Simulation summary

crystal & case & theory & remark & log10 of the probability of reaction per impinging gas molecule at 300 °C, provided the layer does not block it \\
\hline
cleavage of HI* to H* + I* on Mo(110) with a preadsorbed Br adlayer of areal density 6.2 nm⁻² & supercell area of 1.12 nm² & harmonic transition-state theory on rev-vdW-DF2 & this method missed its lab check on clean surfaces' barriers; any barrier to entering the layer is left out; the saddle is mainly another motion than the bond's breaking & 0.0 \\
the reaction NH3* → NH2* + H* on Ir(211) precovered with 1.6 hfac per nm² & 1.82 nm² cell, hfac: hexafluoroacetylacetonate & harmonic transition-state theory on optB88-vdW//rev-vdW-DF2 & the same calculation in rev-vdW-DF2 missed its lab check on clean surfaces' barriers; any barrier to entering the layer is left out & 0.0 \\
HCHO* → HCO* + H* on Rh(111) precovered with 3.0 CH$_{2}$CHCH$_{2}$/nm² & supercell area of 1.01 nm² & harmonic transition-state theory on rev-vdW-DF2 & this method missed its lab check on clean surfaces' barriers; any barrier to entering the layer is left out & 0.0 \\
reaction Ru(CH3)Cp(CO)2* → Ru(CH2)Cp(CO)2* + H* on Ru(0001) precovered with 6.3 CH3 per nm² & supercell area of 1.59 nm² & harmonic transition-state theory on r²SCAN+rVV10//rev-vdW-DF2 & the same calculation in rev-vdW-DF2 missed its lab check on clean surfaces' barriers; the barrier may be too high, as the path starts above the reactants' lowest state; the layer rearranges into a higher form than its reference, and a lower one may exist; the search may have missed a lower arrangement of the layer; any barrier to entering the layer is left out; may be too fast, as any rise to the separated fragments isn't counted & 0.0 \\